Computed values

compound & symmetry & system & functional & remark & result \\
\hline
Ta$_{3}$Mo$_{2}$Rh & #123 & Fe$_{Mo}$ defect, 1 in 8 & r2SCAN & - & energy of substitution 0.6 eV \\
BaAl$_{2}$S$_{4}$ & #125 & (1 0 0) face, 3.8 Å film & PBEsol & - & IP 5.9 eV \\
HgZnO$_{2}$ & #166 & (10-10) face, 3.7 Å film & r2SCAN & - & average nearest-neighbor distance 1.950 angstrom; film thickness t from the outermost nuclear positions 3.313 angstrom; minimum distance between any two atoms 1.933 angstrom \\
TiNb$_{3}$Co$_{8}$ & #156 & Zr$_{Nb}$ defect (next to 12 Co and 4 Nb), 1 in 9 & r2SCAN & doubtful & energy of substitution -0.1 eV \\